Computed values

rev-vdW-DF2 predicts that the band of the symmetric C-H stretch of CH3 bonded to N (one mode per cell) at the reacting site after the step O-HfCl3* + MeNH2 → O-HfCl2(NHMe)* + HCl (earlier: HfCl4 binds at O-H and loses Cl as HCl) on α-cristobalite SiO2(101) slab bearing 4.9 single silanols (≡Si-OH) per square nanometer of surface (1.6 nm² surface cell) (remark: the product may have lower forms) has a mean length of the bonds involved in the stretch of 1.103 Å.